Crystal; Space group; System; Functional; Computed bandgap [eV]
Sc4S; R-3m; -; HSE06; 0.00
NiVO4; C2/c; (110) surface, 9.0 Å film; PBEsol+DMFT; 0.31
ordered CuFeCoSn₁.₅Ge₀.₅; Pmm2; -; r2SCAN; 0.00
(112̄0) Ba1 Ca2 In2 Mg2 surface; R3̄m; film 12.7 angstroms in thickness; r²SCAN+D4; 0.00
(001) Ru6 Ta1 Ti5 surface; Immm; film 6.5 angstroms in thickness; HISS; 0.00
(100) Ca2 Hf3 O8 surface; C2/m; film 15.7 angstroms in thickness; HSEsol; 4.57
SrZnGa; P63/mmc; -; HSE06; 0.00
Cl5 Cs2 Hf1 I1; I4mm; -; HSE06; 4.29
(001) Au2 Ga5 surface; C2/c; film 4.9 angstroms in thickness; HSE06; 0.00
(110) In1 Y2 Zn1 surface; Fm3̄m; film 12.8 angstroms in thickness; r2SCAN; 0.00
(112̄0) La1 P1 S1 Y1 surface; R3m; film 10.1 angstroms in thickness; r²SCAN+D3(BJ)+SOC; 0.00
(001) Cr1 W1 surface; Imma; film 8.5 angstroms in thickness; PBEsol; 0.00
Al1 Ca1 Cu2; -; (112̄0) slab, roughly 10 Å in thickness, outermost Al sites occupied by Ga; HSEsol; 0.00
Ag4 Pt4 Sc3 Y1; Cm; -; HSE06; 0.00
Br1 Sb1 Sr2; -; (001) slab, around 10 Å thick, {100} surface in the parent cubic setting, substitutional P on the outermost Sb sites; HISS; 1.94
Cl1 Sb1 Se1; P3m1; 2D form, 1-layer; HSE06+D3(BJ); 1.96